{"formula": "Al₆As₅Sb", "sg": "P3m1", "xc": "PET-OMat-S+D3(BJ) (machine-learned potential)", "lowest optical phonon at the zone centre (negative if imaginary) [cm⁻¹]": 37.80, "mean lattice thermal conductivity at 300 K [W/(m K)]": 27.02, "lattice thermal conductivity across the c axis at 300 K [W/(m K)]": 31.97, "lattice thermal conductivity along the c axis at 300 K [W/(m K)]": 17.12, "mean lattice thermal conductivity at 300 K with a single isotope of each element [W/(m K)]": 27.14}
{"formula": "Ba2HFI2", "sg": "P-4m2", "xc": "vdW-DF2", "lowest optical phonon at the zone centre (negative if imaginary) [cm⁻¹]": 61.62}
{"formula": "MgZnSSe", "sg": "P4̄m2", "xc": "PBEsol", "lowest optical phonon at the zone centre (negative if imaginary) [cm⁻¹]": 51.78, "mean electronic relative permittivity": 5.516, "long-wavelength refractive index (mean over directions)": 2.349, "birefringence (extraordinary less ordinary index)": -0.039}
{"formula": "TiRhCuSn", "sg": "F4̄3m", "xc": "PET-OMat-S (machine-learned potential)", "lowest optical phonon at the zone centre (negative if imaginary) [cm⁻¹]": 100.6}
{"formula": "LaFeGe₃", "sg": "I4mm", "case": "-0.75% biaxial strain in the (001) plane", "xc": "HSE06", "lowest optical phonon at the zone centre (negative if imaginary) [cm⁻¹]": 102.6}
{"formula": "FeAuF₆", "sg": "R3̄", "case": "-1.6% biaxial strain in the (10-10) plane", "xc": "MACE-MPA-0 (machine-learned potential)", "lowest optical phonon at the zone centre (negative if imaginary) [cm⁻¹]": 42.60}
{"formula": "Ru₃PtNi₂", "sg": "P3m1", "xc": "r²SCAN", "lowest optical phonon at the zone centre (negative if imaginary) [cm⁻¹]": 62.16}
{"formula": "Mo₂Mn₃Si", "sg": "R3̄m", "xc": "SevenNet-l3i5 (machine-learned potential)", "lowest optical phonon at the zone centre (negative if imaginary) [cm⁻¹]": 82.36}
{"formula": "MgCdSe2", "sg": "Pmc21", "xc": "r²SCAN", "lowest optical phonon at the zone centre (negative if imaginary) [cm⁻¹]": 36.44, "mean lattice thermal conductivity at 300 K [W/(m K)]": 6.353, "mean lattice thermal conductivity at 300 K with a single isotope of each element [W/(m K)]": 6.569}
{"formula": "HfZrMn₄", "sg": "F4̄3m", "case": "+1% uniaxial strain along [110], other dimensions held", "xc": "PBEsol", "lowest optical phonon at the zone centre (negative if imaginary) [cm⁻¹]": 129.1}
{"formula": "Ba2OsBiO6", "sg": "R-3", "case": "+0.75% uniaxial strain along [1-100]", "xc": "HSE06", "remark": "not the ground state", "lowest optical phonon at the zone centre (negative if imaginary) [cm⁻¹]": 49.67}
{"formula": "Ta₂Al₃Sn", "sg": "Fmmm", "xc": "HSE06", "lowest optical phonon at the zone centre (negative if imaginary) [cm⁻¹]": 40.58}
{"formula": "KLiCdTe₂", "sg": "P3m1", "xc": "PBEsol", "lowest optical phonon at the zone centre (negative if imaginary) [cm⁻¹]": 44.97}
{"formula": "Ta₂VB₄", "sg": "Immm", "xc": "SevenNet-l3i5 (machine-learned potential)", "lowest optical phonon at the zone centre (negative if imaginary) [cm⁻¹]": 115.6}
{"formula": "CdPb₄S₂Se₃", "sg": "Imm2", "xc": "r²SCAN", "lowest optical phonon at the zone centre (negative if imaginary) [cm⁻¹]": -46.30}
{"formula": "Sr₂OI₂", "sg": "Ibam", "case": "+1% biaxial strain in the (100) plane", "xc": "r2SCAN+D4", "lowest optical phonon at the zone centre (negative if imaginary) [cm⁻¹]": 47.54, "mean electronic relative permittivity": 3.683, "long-wavelength refractive index (mean over directions)": 1.919}
{"formula": "beta-TaNO", "sg": "P21/c", "case": "+2% biaxial strain in the (001) plane", "xc": "PBEsol", "lowest optical phonon at the zone centre (negative if imaginary) [cm⁻¹]": 119.3, "mean electronic relative permittivity": 8.871, "long-wavelength refractive index (mean over directions)": 2.978}
{"formula": "W₂AlNi", "sg": "Pmm2", "xc": "PBEsol", "lowest optical phonon at the zone centre (negative if imaginary) [cm⁻¹]": -68.26}
{"formula": "Fe₆Al₃VSi₂", "sg": "Cmmm", "case": "-0.8% uniaxial strain along [001]", "xc": "PET-OMat-S (machine-learned potential)", "lowest optical phonon at the zone centre (negative if imaginary) [cm⁻¹]": 180.8}
{"formula": "CsRb₃H₄Se₄", "sg": "P1", "xc": "r²SCAN", "lowest optical phonon at the zone centre (negative if imaginary) [cm⁻¹]": 26.11, "mean electronic relative permittivity": 2.855, "long-wavelength refractive index (mean over directions)": 1.690}
{"formula": "Ni₂AuCu₃", "sg": "P4/mmm", "xc": "HSE06", "lowest optical phonon at the zone centre (negative if imaginary) [cm⁻¹]": 92.54}
{"formula": "Eu₂CdBi₂", "sg": "Cmc2₁", "xc": "r²SCAN", "lowest optical phonon at the zone centre (negative if imaginary) [cm⁻¹]": 37.15}
{"formula": "YNiB₂", "sg": "Amm2", "xc": "HSEsol", "lowest optical phonon at the zone centre (negative if imaginary) [cm⁻¹]": 143.7}
{"formula": "HfRuNiAl", "sg": "F4̄3m", "xc": "optB86b-vdW", "lowest optical phonon at the zone centre (negative if imaginary) [cm⁻¹]": 179.9}